Computed values

When monoclinic WNbTa5 (Cm) is calculated with r²SCAN, the mean distance from Ta to its 8 nearest neighbours is 2.858 Å and the mean distance from Nb to its 8 nearest neighbours is 2.842 Å.
We ran r²SCAN on monoclinic GaRu4Ta2Zr (C2/m) and found that its mean distance from Ta to its 8 nearest neighbours is 2.721 Å.
We ran r²SCAN on orthorhombic Re6V3Ta2Si (Amm2) and found that its mean distance from Ta to its 8 nearest neighbours is 2.674 Å.